Simulation summary

crystal  space group  functional  result
Sc₂Mg₂Ag₃Zn  P4̄m2, #115  r2SCAN meta-GGA  occupation n_3d per Sc atom 2.2; band center ε_3d − EF of occupied Sc states -1.60 eV; occupation n_4d per Ag atom 9.8; band center ε_4d − EF of occupied Ag states -5.30 eV; occupation n_3d per Zn atom 10; band center ε_3d − EF of occupied Zn states -7.34 eV
SrLa₂Ga₄  Immm, #71  r2SCAN meta-GGA  plasma frequency 2.14 eV; r.m.s. Fermi speed 3.00 ×10⁵ m/s; bulk resistivity × electron mean free path 35.1 ×10⁻¹⁶ Ω m²; ħω_p,min 1.62 eV; largest principal value of ωp 2.86 eV; product of resistivity and electron mean free path along the most favourable axis 21.3 ×10⁻¹⁶ Ω m²